Simulation summary

With DFT-r2SCAN, we obtain for tetragonal MgS [No. 136] ((110) biaxial strain, ε = +1%) a minimum optical phonon frequency ω_min at the Γ point (imaginary modes negative) of 62.27 1/cm, a lattice thermal conductivity at 300 K, averaged over x, y and z of 21.41 W/(m·K), a κ_lat ⊥ c at 300 K of 18.71 W/(m·K), a lattice thermal conductivity κ_L along c at 300 K of 26.82 W/(m·K) and a direction-averaged lattice contribution to the thermal conductivity at 300 K with every element isotopically pure of 22.19 W/(m·K).

Calculations on tetragonal YScV2O8 [No. 82] ((001) biaxial strain, ε = +1.5%) with DFT-r2SCAN (remark: without LO-TO splitting) yield a highest phonon wavenumber at q = 0 (without LO–TO splitting) of 830 1/cm.

With PBEsol+D3(BJ), we obtain for Cd4S3Te [Pmn21] an enthalpy of formation of -0.55 eV atom⁻¹.

With DFT-PBEsol, we obtain for monoclinic TiNbB2 [No. 6] a DOS near E_F (about ±0.4 eV) of 0.410 states/eV per atom, a highest Γ-point phonon frequency of the simulation cell of 707.0 1/cm and a mixing enthalpy with respect to Cmcm NbB and Cmcm TiB of -9.637 meV/atom.